Computed values

compound & space group & system & method & remark & result \\
\hline
ζ′-SnAu₅ & - & manganese at the gold position (next to 9 Au and 3 Sn), 1 of 20 replaced & DFT (r2SCAN) & doubtful: the k-mesh, or the interpolation on it, may be too coarse & lattice constant a 5.131 Å; unit-cell edge length c 14.47 Å \\
rhombohedral ordered Sn₀.₂₅Ge₀.₇₅(112̄0) & No. 148 & 10.3 Å thick film & DFT (LDA) & doubtful: it includes the strain energy of another functional's geometry & surface formation energy 0.78 J/m^2 \\
orthorhombic In₆Zr₅Y(001) & No. 71 & 20.0 Å thick film & DFT (LDA) & doubtful: it includes the strain energy of another functional's geometry & surface formation energy 1.57 J/m^2 \\
tetragonal Pd₅Ti₃ & No. 123 & niobium at the palladium position (next to 9 Pd and 5 Ti), 1 of 20 replaced & DFT (r2SCAN) & - & DOS within ~0.4 eV of EF 0.784 states/eV per atom \\
monoclinic FeTlSe₂ & No. 12 & - & r2SCAN+SOC & not the ground state; doubtful & DOS within ~0.2 eV of EF 0.678 states/eV per atom \\
Cs2AuCuTeSe & P1 & - & DFT-PBEsol & doubtful: it relaxed to a cell whose proportions differ from the given one's by over 8% & bulk modulus B 14 GPa \\
LaPtGa2 & Cmcm & - & r2SCAN+SOC & - & DOS within ~0.2 eV of EF 0.575 states/eV per atom \\
hexagonal Pd₂YSb & No. 194 & neutral boron interstitial defect, 32-atom simulation cell & DFT (r2SCAN) & - & largest displacement magnitude among host-lattice atoms 0.865 Å \\